First-principles data

crystal; case; theory; mean Al–Si distance over 2 neighbors of the defect Al atom in a 64-site cell with one k-point [Å]
silicon-I; Fe at an interstitial site adjacent to Al on a lattice site, Cs-symmetric defect, net charge +1; PBEsol at r2SCAN's lattice; 2.410